DFT results

an isolated pair of neutral K and Hg atoms (lowest electronic state found, classical scattering by the repulsive part of the potential, by centre-of-mass energy) was studied in scalar-relativistic MP2 (remark: not checked against measurements; less sure, as one determinant describes the pair poorly), where its diffusion cross section at 3000 eV equals 0.805 Å².

Within scalar-relativistic Hartree-Fock, a neutral Nb atom interacting with a neutral In atom in vacuum (lowest electronic state found, classical scattering by the repulsive part of the potential, by centre-of-mass energy) (remark: not checked against measurements) is found to have a diffusion cross section at 100 eV of 5.37 Å², a diffusion cross section at 300 eV of 3.30 Å², a diffusion cross section at 1000 eV of 1.85 Å² and a diffusion cross section at 3000 eV of 0.997 Å².